Simulation summary

We ran the study of a defect (r2SCAN, against HSE06's band edges) on antimony incorporated on the silicon sublattice (Sb_Si) in HgMgSi2As4 in I-4 and found that its ΔEf of the defect at midgap under optimal growth conditions for its formation is 0.76 eV and its formation energy of the defect on its preferred site (Fermi level at midgap, most favourable chemical potentials) is 0.76 eV. When interstitial Cu in BaGe2O5 in Cmce is calculated with the study of a defect (r2SCAN, against HSE06's band edges), the ΔEf of the defect at midgap under optimal growth conditions for its formation is 2.04 eV and the energy to form the interstitial from its elemental reservoir at a mid-gap Fermi level is 2.04 eV. We ran the study of a defect (r2SCAN, against HSE06's band edges, with one trapped carrier's self-interaction removed) on nitrogen incorporated on the sulfur sublattice (N_S) in PaLi3S4 in P2/c and found that its ΔEf of the defect at midgap under optimal growth conditions for its formation is 2.38 eV. We ran the study of a defect (r2SCAN+rVV10, against HSE06's band edges, with one trapped carrier's self-interaction removed) on phosphorus incorporated on the tellurium sublattice (P_Te) in Cd3MgTe4 in P-43m and found that its ΔEf of the defect at midgap under optimal growth conditions for its formation is 0.64 eV. We ran the study of a defect (r2SCAN, against HSE06's band edges) on an interstitial magnesium atom (Mg_i) in AlGa2InO6 in C2/c and found that its ΔEf of the defect at midgap under optimal growth conditions for its formation is 1.14 eV and its energy to form the interstitial from its elemental reservoir at a mid-gap Fermi level is -2.17 eV. When interstitial Fe in BaBi2O4 in C2/m is calculated with the study of a defect (r2SCAN+rVV10, against HSE06's band edges), the ΔEf of the defect at midgap under optimal growth conditions for its formation is 1.77 eV and the energy to form the interstitial from its elemental reservoir at a mid-gap Fermi level is 0.61 eV. When gold incorporated on the copper sublattice (Au_Cu) in ZnCu2SiSe2S2 in C2 is calculated with the study of a defect (r2SCAN, against HSE06's band edges), the ΔEf of the defect at midgap under optimal growth conditions for its formation is 1.17 eV. When an interstitial chlorine atom (Cl_i) in As2Te2Se in R-3m is calculated with the study of a defect (r2SCAN+rVV10, against HSE06's band edges), the ΔEf of the defect at midgap under optimal growth conditions for its formation is 1.67 eV and the energy to form the interstitial from its elemental reservoir at a mid-gap Fermi level is 0.47 eV. When an interstitial silver atom (Ag_i) in As4S5 in P21/m is calculated with the study of a defect (r2SCAN+rVV10, against HSE06's band edges), the ΔEf of the defect at midgap under optimal growth conditions for its formation is 0.48 eV and the energy to form the interstitial from its elemental reservoir at a mid-gap Fermi level is 0.31 eV. We ran the study of a defect (r2SCAN, against HSE06's band edges) on an interstitial chlorine atom (Cl_i) in Cu3Sm3Sb4 in I-43d and found that its ΔEf of the defect at midgap under optimal growth conditions for its formation is 2.86 eV and its energy to form the interstitial from its elemental reservoir at a mid-gap Fermi level is 0.22 eV. When palladium incorporated on the titanium sublattice (Pd_Ti) in Ti6BaO13 in P-1 is calculated with the study of a defect (r2SCAN, against HSE06's band edges), the ΔEf of the defect at midgap under optimal growth conditions for its formation is 0.99 eV. When an interstitial lithium atom (Li_i) in CaSr3O4 in Pm-3m is calculated with the study of a defect (r2SCAN, against HSE06's band edges), the ΔEf of the defect at midgap under optimal growth conditions for its formation is 0.21 eV and the energy to form the interstitial from its elemental reservoir at a mid-gap Fermi level is 0.21 eV. We ran the study of a defect (r2SCAN, against HSE06's band edges) on lithium incorporated on the aluminum sublattice (Li_Al) in AlZn2O2N in Cmc21 and found that its ΔEf of the defect at midgap under optimal growth conditions for its formation is 3.93 eV. We ran the study of a defect (r2SCAN, against HSE06's band edges) on an interstitial phosphorus atom (P_i) in Bi2O2Te in I4/mmm and found that its ΔEf of the defect at midgap under optimal growth conditions for its formation is 7.00 eV and its energy to form the interstitial from its elemental reservoir at a mid-gap Fermi level is 2.63 eV. We ran the study of a defect (r2SCAN, against HSE06's band edges) on an interstitial nitrogen atom (N_i) in Ge3Si in P-4m2 and found that its ΔEf of the defect at midgap under optimal growth conditions for its formation is 3.84 eV and its energy to form the interstitial from its elemental reservoir at a mid-gap Fermi level is 1.59 eV. When bismuth incorporated on the selenium sublattice (Bi_Se) in 2H-WSe2 is calculated with the study of a defect (r2SCAN+rVV10, against HSE06's band edges), the ΔEf of the defect at midgap under optimal growth conditions for its formation is 1.33 eV. When lithium incorporated on the mercury sublattice (Li_Hg) in Cd3HgS4 in P-43m is calculated with the study of a defect (r2SCAN+rVV10, against HSE06's band edges), the ΔEf of the defect at midgap under optimal growth conditions for its formation is 0.36 eV. We ran the study of a defect (r2SCAN, against HSE06's band edges) on an interstitial scandium atom (Sc_i) in wolframite-type TaGaO4 and found that its ΔEf of the defect at midgap under optimal growth conditions for its formation is 1.37 eV and its energy to form the interstitial from its elemental reservoir at a mid-gap Fermi level is -3.40 eV. When titanium incorporated on the bismuth sublattice (Ti_Bi) in Al5Bi3O12 in Ia-3d is calculated with the study of a defect (r2SCAN, against HSE06's band edges), the ΔEf of the defect at midgap under optimal growth conditions for its formation is 2.64 eV and the formation energy of the defect on its preferred site (Fermi level at midgap, most favourable chemical potentials) is 2.64 eV. When Sn on Sb's site in CuAu-ordered InGaSb2 in P-4m2 is calculated with the study of a defect (r2SCAN+rVV10, against HSE06's band edges), the ΔEf of the defect at midgap under optimal growth conditions for its formation is 0.31 eV. When rhodium incorporated on the silver sublattice (Rh_Ag) in HgAg2SiTe4 in I-42m is calculated with the study of a defect (r2SCAN+rVV10, against HSE06's band edges), the ΔEf of the defect at midgap under optimal growth conditions for its formation is 2.29 eV. We ran the study of a defect (r2SCAN, against HSE06's band edges) on arsenic incorporated on the sulfur sublattice (As_S) in CdCu2GeSe2S2 in C2 and found that its ΔEf of the defect at midgap under optimal growth conditions for its formation is 1.07 eV. We ran the study of a defect (r2SCAN, against HSE06's band edges) on an interstitial silver atom (Ag_i) in Ti5BaO11 in P21/c and found that its ΔEf of the defect at midgap under optimal growth conditions for its formation is 1.43 eV and its energy to form the interstitial from its elemental reservoir at a mid-gap Fermi level is 1.43 eV. When Fe on Ag's site in Ag2HgGeSeS3 in Cm is calculated with the study of a defect (r2SCAN, against HSE06's band edges), the ΔEf of the defect at midgap under optimal growth conditions for its formation is 0.08 eV.